Q: What does r2SCAN meta-GGA give for La$_{6}$Y$_{5}$Mg (Immm)?
A: The elastic constant (C44) is 30.9 GPa, the elastic constant (C55) is 24.3 GPa and the elastic constant (C66) is 32.0 GPa.

Q: What does r²SCAN+rVV10 give for C$_{6}$H$_{18}$B$_{10}$O$_{2}$ (P$\bar{1}$)?
A: The elastic constant (C45) is 1.1 GPa, the elastic constant (C46) is -0.4 GPa and the elastic constant (C56) is -0.9 GPa.

Task: estimate the r2SCAN meta-GGA result for Pt$_{3}$Ga$_{4}$ (C2/m).
Answer: elastic constant (C11) 121 GPa, elastic constant (C12) 82.1 GPa, elastic constant (C13) 66.9 GPa, elastic constant (C22) 116 GPa, elastic constant (C23) 70.4 GPa and elastic constant (C33) 149 GPa

Q: What does r²SCAN+rVV10 give for MgSb2Se4 (C2/m)?
A: The elastic constant (C46) is 1.6 GPa.

Task: estimate the r²SCAN+rVV10 result for C12H16Cu3N16O2 (C2/m).
Answer: elastic constant (C46) 1.7 GPa

Q: What does r²SCAN+U+rVV10 give for InCrF$_{3}$ (P$\bar{1}$)?
A: The elastic constant (C24) is 17.8 GPa, the elastic constant (C25) is -3.5 GPa, the elastic constant (C26) is 2.9 GPa, the elastic constant (C34) is 10.2 GPa, the elastic constant (C35) is 6.3 GPa and the elastic constant (C36) is 1.6 GPa.

Task: estimate the r2SCAN meta-GGA result for CaCu2GeSe4 (I-42m).
Answer: elastic constant (C11) 81.8 GPa, elastic constant (C12) 58.2 GPa, elastic constant (C13) 49.1 GPa, elastic constant (C33) 49.0 GPa, elastic constant (C44) 17.9 GPa and elastic constant (C66) 15.5 GPa

Q: What does r2SCAN meta-GGA give for KAu(NO$_{3}$)$_{4}$ (P2$_{1}$/c)?
A: The elastic constant (C44) is 3.2 GPa, the elastic constant (C55) is 6.2 GPa, the elastic constant (C66) is 8.4 GPa, the elastic constant (C15) is -1.3 GPa, the elastic constant (C25) is -1.1 GPa and the elastic constant (C35) is 3.2 GPa.

Task: estimate the r²SCAN+U+rVV10 result for CrF4 (C2/c).
Answer: elastic constant (C11) 46.0 GPa, elastic constant (C12) 6.8 GPa, elastic constant (C13) 6.5 GPa, elastic constant (C22) 53.3 GPa, elastic constant (C23) -5.8 GPa and elastic constant (C33) 147 GPa

Task: estimate the r2SCAN meta-GGA result for Zr2NiAl3 (P63/mmc).
Answer: elastic constant (C11) 250 GPa, elastic constant (C12) 62.5 GPa, elastic constant (C13) 74.9 GPa, elastic constant (C33) 243 GPa and elastic constant (C44) 88.9 GPa

Task: estimate the r2SCAN meta-GGA result for Ag$_{5}$TeO$_{6}$ (C2/m) (remark: elastically unstable).
Answer: elastic constant (C11) 110 GPa, elastic constant (C12) 86.0 GPa, elastic constant (C13) 82.9 GPa, elastic constant (C22) 124 GPa, elastic constant (C23) 78.0 GPa and elastic constant (C33) 128 GPa

Task: estimate the r²SCAN+rVV10 result for Ca2InBiSb (P21/m).
Answer: elastic constant (C44) 23.5 GPa, elastic constant (C55) 21.6 GPa, elastic constant (C66) 20.6 GPa, elastic constant (C15) -4.4 GPa, elastic constant (C25) 6.3 GPa and elastic constant (C35) -4.3 GPa

Task: estimate the r²SCAN+rVV10 result for GaBi (P21/m).
Answer: elastic constant (C11) 96.0 GPa, elastic constant (C12) 33.9 GPa, elastic constant (C13) 26.9 GPa, elastic constant (C22) 95.9 GPa, elastic constant (C23) 46.9 GPa and elastic constant (C33) 65.1 GPa

Task: estimate the r2SCAN meta-GGA result for Ti$_{2}$GaN (R$\bar{3}$m).
Answer: elastic constant (C11) 326 GPa, elastic constant (C12) 78.1 GPa, elastic constant (C13) 101 GPa, elastic constant (C33) 300 GPa, elastic constant (C44) 101 GPa and elastic constant (C14) 35.0 GPa

Task: estimate the r²SCAN+rVV10 result for C$_{6}$H$_{4}$N$_{2}$S$_{2}$ (P2$_{1}$/c).
Answer: elastic constant (C11) 42.9 GPa, elastic constant (C12) 11.7 GPa, elastic constant (C13) 9.8 GPa, elastic constant (C22) 18.9 GPa, elastic constant (C23) 4.9 GPa and elastic constant (C33) 27.9 GPa

Q: What does r2SCAN meta-GGA give for ScCu$_{2}$Al (Fm$\bar{3}$m)?
A: The elastic constant (C11) is 168 GPa, the elastic constant (C12) is 94.2 GPa and the elastic constant (C44) is 76.3 GPa.

Q: What does r2SCAN meta-GGA give for InNbO$_{3}$ (R$\bar{3}$)?
A: The elastic constant (C11) is 128 GPa, the elastic constant (C12) is 57.6 GPa, the elastic constant (C13) is 4.9 GPa, the elastic constant (C33) is 13.6 GPa, the elastic constant (C44) is 8.1 GPa and the elastic constant (C14) is 2.6 GPa.

Task: estimate the r2SCAN meta-GGA result for Zr6C5N (C2/m).
Answer: elastic constant (C44) 186 GPa, elastic constant (C55) 186 GPa, elastic constant (C66) 182 GPa, elastic constant (C15) -6.2 GPa, elastic constant (C25) 6.2 GPa and elastic constant (C35) 0.0 GPa

Task: estimate the r2SCAN meta-GGA result for Cu$_{7}$Ge$_{3}$ (C2/m).
Answer: elastic constant (C11) 171 GPa, elastic constant (C12) 110 GPa, elastic constant (C13) 118 GPa, elastic constant (C22) 183 GPa, elastic constant (C23) 110 GPa and elastic constant (C33) 172 GPa

Q: What does r2SCAN meta-GGA give for La$_{5}$YAg$_{6}$ (Cmmm)?
A: The elastic constant (C44) is 22.3 GPa, the elastic constant (C55) is 23.9 GPa and the elastic constant (C66) is 14.3 GPa.

Q: What does r2SCAN meta-GGA give for Y$_{2}$Pt$_{4}$CuAl$_{3}$ (P$\bar{4}$m2)?
A: The elastic constant (C11) is 173 GPa, the elastic constant (C12) is 133 GPa, the elastic constant (C13) is 116 GPa, the elastic constant (C33) is 195 GPa, the elastic constant (C44) is 46.5 GPa and the elastic constant (C66) is 64.7 GPa.

Q: What does r²SCAN+rVV10 give for C$_{28}$H$_{22}$Ag$_{2}$Cl$_{2}$O$_{8}$ (P$\bar{1}$)?
A: The elastic constant (C44) is 6.0 GPa, the elastic constant (C55) is 5.9 GPa, the elastic constant (C66) is 8.5 GPa, the elastic constant (C14) is -0.8 GPa, the elastic constant (C15) is 1.5 GPa and the elastic constant (C16) is -2.3 GPa.

Q: What does r2SCAN meta-GGA give for rhombohedral KIO3 (R3m)?
A: The elastic constant (C11) is 53.1 GPa, the elastic constant (C12) is 20.0 GPa, the elastic constant (C13) is 18.8 GPa, the elastic constant (C33) is 28.4 GPa, the elastic constant (C44) is 19.0 GPa and the elastic constant (C14) is 4.9 GPa.

Task: estimate the r2SCAN meta-GGA result for Sc$_{2}$Fe$_{2}$CP$_{2}$ (C2/m).
Answer: elastic constant (C11) 234 GPa, elastic constant (C12) 60.4 GPa, elastic constant (C13) 25.6 GPa, elastic constant (C22) 304 GPa, elastic constant (C23) 100 GPa and elastic constant (C33) 244 GPa